First-principles data

At the transition-state theory on rev-vdW-DF2//r2SCAN+rVV10 level, HfCl4 adsorbed on a full inhibitor layer of p-toluidine (bound by toluidine + OH* → C7H8N* + H2O; 4.2 per nm²) on amorphous HfO₂ with 6.7 OH/nm² (1.19 nm² periodic slab, gas held at 10 Pa) (remark: not checked against measurements; one patch of a glass that a learned potential made; with estimated vibrations) shows a base-10 logarithm of the equilibrium fractional coverage of the intact adsorbate at 250 °C, without reactions of -10.1.
According to transition-state theory on optB88-vdW//r2SCAN+rVV10, tetrakis(dimethylamido)hafnium adsorbed on a full inhibitor layer of benzoic acid (bound by PhCOOH + NH2* → C7H5O2* + NH3; 4.3 per nm²) on amorphous Si3N4 with 4.3 NH2 and 4.3 NH per nm² (1.16 nm² cell, gas at 10 Pa) (remark: not checked against measurements; one patch of a glass that a learned potential made; the slab has a lower form; with estimated vibrations) has a base-10 logarithm of the equilibrium fractional coverage of the intact adsorbate at 250 °C, without reactions of -6.4.
According to transition-state theory on r2SCAN+rVV10, tetrakis(dimethylamido)hafnium adsorbed on a full inhibitor layer of p-toluidine (bound by toluidine → C7H8N* + ½ H2; 1.9 per nm²), less one molecule per cell, on bare Ru(0001) (1.57 nm² cell, gas at 10 Pa) (remark: not checked against measurements; with estimated vibrations) has a base-10 logarithm of the equilibrium fractional coverage of the intact adsorbate at 250 °C, without reactions of 0.0.
At the transition-state theory on r2SCAN+rVV10 level, tricarbonyl(trimethylenemethane)ruthenium adsorbed on a full inhibitor layer of p-toluidine (bound by toluidine → C7H8N* + ½ H2; 4.0 per nm²) on clean (111) facet of Cu (1.48 nm² periodic slab, gas held at 10 Pa) (remark: not checked against measurements; with estimated vibrations) shows a base-10 logarithm of the equilibrium fractional coverage of the intact adsorbate at 250 °C, without reactions of -10.3.
According to transition-state theory on HSE06-D3(BJ)//r2SCAN+rVV10, (cyclopentadienyl)tris(dimethylamido)hafnium adsorbed on H-terminated 4H-SiC(0001) (one H per surface Si atom) (0.98 nm² periodic slab, gas held at 10 Pa) (remark: not checked against measurements; on the hexagonally stacked one of this polytype's two terraces) has a base-10 logarithm of the equilibrium fractional coverage of the intact adsorbate at 250 °C, without reactions of -7.9.
According to transition-state theory on r2SCAN+rVV10, tetrakis(dimethylamido)hafnium adsorbed on a full inhibitor layer of octylphosphonic acid (bound by OctPO3H2 + OH* → PC8H18O3* + H2O; 4.1 per nm²) on amorphous SiO₂ with 4.1 OH/nm² (1.45 nm² periodic slab, gas held at 10 Pa) (remark: not checked against measurements; one patch of a glass that a learned potential made; the slab has a lower form; with estimated vibrations) has a base-10 logarithm of the equilibrium fractional coverage of the intact adsorbate at 250 °C, without reactions of -8.4.
At the transition-state theory on optB88-vdW//r2SCAN+rVV10 level, MoO2Cl2 adsorbed on a full inhibitor layer of benzaldehyde (bound by benzaldehyde → benzaldehyde*; 2.2 per nm²) on pristine TiN(100) (1.78 nm² periodic slab, gas held at 10 Pa) (remark: not checked against measurements; its electronic state is in doubt; with estimated vibrations) shows a base-10 logarithm of the equilibrium fractional coverage of the intact adsorbate at 400 °C, without reactions of -2.9.
At the transition-state theory on r2SCAN+rVV10 level, diethylzinc adsorbed on a full inhibitor layer of aniline (bound by aniline + OH* → C6H6N* + H2O; 4.5 per nm²), less one molecule per cell, on amorphous Al₂O₃ with 7.2 OH/nm² (1.11 nm² periodic slab, gas held at 10 Pa) (remark: not checked against measurements; crowded by its periodic images; one patch of a glass that a learned potential made; the slab has a lower form; with estimated vibrations) shows a base-10 logarithm of the equilibrium fractional coverage of the intact adsorbate at 250 °C, without reactions of -7.7.